Computed values

Task: estimate the r²SCAN+rVV10 result for AlCdCuS3 (C222).
Answer: formation energy from the elements -0.89 eV per atom